{"compound": "In2Ga2P3As", "space_group": "P1, #1", "system": "neutral missing Ga atom (site 4 of 4), supercell of 32 atoms", "method": "DFT-r2SCAN", "remark": "doubtful", "net spin magnetic moment per cell [Bohr magnetons]": 1.035}
{"compound": "tetragonal LaVO4", "space_group": "I41/amd", "system": "Cu substituting for V, 1 in 6", "method": "r2SCAN+D3(BJ)", "net spin magnetic moment per cell [Bohr magnetons]": 4, "maximum local spin moment [Bohr magnetons]": 1.158}
{"compound": "Mo4S2Se5Te", "space_group": "P3m1, #156", "system": "neutral Mo antisite on the Se site (site 3 of 5), supercell of 36 atoms", "method": "B3LYP", "remark": "doubtful", "net spin magnetic moment per cell [Bohr magnetons]": 2, "maximum local spin moment [Bohr magnetons]": 1.404}
{"compound": "PbI2", "system": "Ag substitutional on Pb in a sheet, sublattice concentration 1/12", "method": "DFT-r2SCAN", "net spin magnetic moment per cell [Bohr magnetons]": 1, "maximum local spin moment [Bohr magnetons]": 0.186}
{"compound": "ilmenite-type ZnSnO3", "system": "Co substitutional on Zn, 25% Co doping", "method": "DFT (LDA)", "net spin magnetic moment per cell [Bohr magnetons]": 3.046, "maximum local spin moment [Bohr magnetons]": 2.514}
{"compound": "LiNiSO4F", "space_group": "P-1, #2", "system": "neutral missing S atom, supercell of 32 atoms", "method": "r2SCAN+rVV10", "net spin magnetic moment per cell [Bohr magnetons]": 0.000, "maximum local spin moment [Bohr magnetons]": 1.774}
{"compound": "K2RuBr6", "space_group": "Fm-3m, #225", "system": "neutral Ru antisite on the Br site, supercell of 36 atoms", "method": "DFT-HSE06", "remark": "doubtful: the cell, or its vacuum, may be too small for this result", "net spin magnetic moment per cell [Bohr magnetons]": 4.499}
{"compound": "Rb2LiInF6", "space_group": "Fm-3m", "system": "Ca substituting for Rb, 1 in 8", "method": "DFT-r2SCAN", "net spin magnetic moment per cell [Bohr magnetons]": 1}